DFT results

Compound; Theory; Remark; Singlet–triplet gap (E_T − E_S) [kJ/mol]
gaseous NiHCl2I; PW6B95-D3(BJ)//ωB97X-D3(BJ); "spin-contaminated; a species has a lower, rearranged form"; 0.9